Calculations on a-Hf$_{0.63}$Zn$_{0.37}$O$_{1.63}$ with r2SCAN+rVV10 (remark: a learned potential made the glass) yield a density of 8.264 g/cm³, a Young's modulus of 120.763 GPa, a mean coordination of the cations of 5.566, a mean bond length of 2.069 Å and a formation energy of -3.095 eV/atom.
Calculations on a-Si$_{0.66}$La$_{0.34}$O$_{1.83}$ with a learned potential yield a density of 3.724 g/cm³, a number density of 66.768 atoms/nm³ and a mean coordination of the cations of 5.030.